First-principles data

[LDA on r2SCAN+rVV10 geometries] vacuum-separated HfO₂ (1̄11) slab containing 6 cation layers and constructed from the monoclinic structure (space group P21/c), bare, doped with 1 Si for Hf per 44 Å² cell, dopants in the outermost cation layer (remark: the same calculation in r2SCAN+rVV10 missed its lab check): E_seg (vs. middle of the slab, negative = favorable) = -0.819 eV per Si